| formula | space group | system | functional | result |
|---|---|---|---|---|
| tetragonal CdSbP | P4_122 | temperature: 600, bands: hse06, carriers: electrons, doping: 19 | AMSET without the carriers' screening of phonons (r2SCAN's bands fitted to HSE06's, with spin-orbit coupling) | inverse electron lifetime due to polar phonons in the impurity-free crystal at 600 K 61.0 per ps; AMSET-predicted Seebeck coefficient α at 600 K for 10¹⁹ cm⁻³ electron doping -267 μV K⁻¹ |
| hexagonal MoReN | P6_3mc | - | DFT-PBEsol | mean atomic volume 11.5 Å3/atom |